DFT results

Crystal; Space group; Case; Functional; Remark; Ge 2p core-electron binding energy shift (ΔCEBE) relative to the pristine lattice [eV]; Ge 2p BE shift due to initial-state effects, relative to the perfect lattice [eV]; Final-state term of the Ge 2p CLS (referenced to the defect-free bulk) [eV]
diamond-cubic Ge; Fd-3m; Ga on Ge's site next to interstitial H, at the measured lattice, charge 0, atom: Ge with 1 Ga at 2.40 Å and 3 Ge at 2.44 Å, 2.4 Å from the defect; r2SCAN ΔSCF; "such values missed their lab check; one k-point can split like atoms by about 0.3 eV"; -0.25; -0.24; -0.01